r2SCAN+rVV10 on rescaled rev-vdW-DF2 geometries gives nitrogen in-diffusion at Rh(110) (1.6 N nm⁻², initial state: lowest-energy site ≤ 2.15 Å deep, final state: lowest-energy site 2.15–4.3 Å deep) (remark: run without spin, though it may be magnetic) a zero-point-exclusive overall barrier height of 2.34 eV. HSE06-D3(BJ)//r2SCAN+rVV10 with a CCSD(T) cluster correction predicts that the etch step (*Si)SiF3 + F(g) → *Si• + SiF4(g) (F• breaking the last Si-Si back bond; once the site has reacted with 2 F2) on Si(100)-(2×1), with one F on each dimer atom (1.18 nm² cell) (remark: this method missed its lab check on barriers; its electronic state is in doubt; no saddle was found; semilocal DFT tends to lower or remove radicals' barriers) has a maximum energy climb along the path through desorption, from any state to a later one of 0.37 eV. ωB97M-V//r2SCAN+rVV10 predicts that the etch step *Hf + *OH + HCl(g) + H2O(g) → *Hf-Cl + H2O(g) + H2O(g) (HCl turning OH into H2O, with H2O as the proton's relay) on amorphous HfO$_{2}$ surface bearing 6.7 OH per square nanometre (surface area of 1.19 nm² per cell) (remark: not checked against measurements; no saddle was found; one patch of a glass that a learned potential made; the barrier from the intact adsorbed state is unknown) has a maximum energy climb along the path through desorption, from any state to a later one of 1.19 eV. RPBE//r2SCAN+rVV10 gives the etch step *IrBr + *Br → IrBr2(g) (the Ir is an adatom, and takes Br from the terrace) on Ir(111) with its terrace covered by 3.9 Br per nm² (surface area of 1.02 nm² per cell) (remark: not checked against measurements; its electronic state is in doubt; the open-shell product is less sure) a maximum energy climb along the path through desorption, from any state to a later one of 3.13 eV. r2SCAN+rVV10 predicts that the etch step *AuCl + *Cl → AuCl2(g) (the Au is an adatom, and takes Cl from the terrace) on Au(111) with 0.9 Cl per nm² on its terrace (1.16 nm² cell) (remark: not checked against measurements; the open-shell product is less sure; the saddle may be that of another motion) has a maximum energy climb along the path through desorption, from any state to a later one of 2.99 eV. rev-vdW-DF2 predicts that outward B diffusion at Ta(110) (B_sub → B_ads at 1.6 atoms nm⁻², minimum-energy sites, subsurface site taken within the first 2.15 Å) (remark: not checked against measurements) has a zero-point-exclusive overall barrier height of 1.03 eV, a ZPE(TS) − ZPE(IS) of -0.04 eV and a kinetic prefactor (300 °C) of 9.7e+12 s⁻¹. RPBE//r2SCAN+rVV10 predicts that the ligand transfer F* + NbCl5 → Cl* + NbFCl4, which hands Cl to a top Al atom (originally bonded to 3 O and 3 F) on F-terminated α-Al$_{2}$O$_{3}$(0001) (15.3 F/nm²) (surface area of 1.37 nm² per cell) (remark: r2SCAN+rVV10 missed its lab check on barriers; a surface atom is also pulled from its site; the product has a lower form; the products lie above the transition state; the saddle covers only part of the step) has a maximum energy climb along the path through desorption, from any state to a later one of 2.33 eV. ωB97M-V//r2SCAN+rVV10 gives the etch step *Sr + *OH + HCl(g) → *Sr-Cl + H2O(g) (HCl turning OH into H2O, with its Cl going to Sr) on hydroxylated tetragonal SrTiO3(001), SrO-ended, with 3.3 OH that bridge two Sr and 3.3 lattice OH per nm² (surface area of 1.21 nm² per cell) (remark: not checked against measurements; a better way to the gas may need less; no saddle was found; the surface is metastable, as it has a lower form) a maximum energy climb along the path through desorption, from any state to a later one of 1.17 eV. RPBE on rescaled rev-vdW-DF2 geometries predicts that near-surface outward diffusion of atomic O in the Si-terminated TaSi$_{2}$(10$\bar{1}$2) slab (4.9 O/nm² adlayer (5 per cell), initial state: weakest-bound atom at its most stable site up to 2.15 Å deep, final state: at its most stable surface site, others adsorbed throughout) (remark: not checked against measurements; the saddle leads to a state with a displaced host atom) has a zero-point-exclusive overall barrier height of 0.55 eV. RPBE on rescaled rev-vdW-DF2 geometries predicts that inward diffusion of H at the ferromagnetic Ni(111) surface (2.1 H nm⁻², initial state: lowest-energy site ≤ 2.15 Å deep, final state: lowest-energy site 2.15–4.3 Å deep) has a zero-point-exclusive overall barrier height of 0.46 eV. rev-vdW-DF2//r2SCAN+rVV10 predicts that the reaction H* + H* → H2(g) (recombinative desorption) at neighbouring atoms of two dimers in one row (Si-H and Si-H) on hydrogen-terminated Si(001)-2×1 surface with one tin atom just beneath the reaction site (A = 2.36 nm² per surface cell) (remark: r2SCAN+rVV10 missed its lab check on barriers) has an overall barrier height, largest energy difference between any state and a later, higher one, counting desorption of 2.25 eV. BEEF-vdW on rescaled rev-vdW-DF2 geometries gives inward hydrogen diffusion at WSi$_{2}$(112) (tetragonal phase, Si-terminated) (1.2 H nm⁻², initial state: lowest-energy site ≤ 2.15 Å deep, final state: lowest-energy site 2.15–4.3 Å deep) (remark: not checked against measurements) a zero-point-exclusive overall barrier height of 0.38 eV.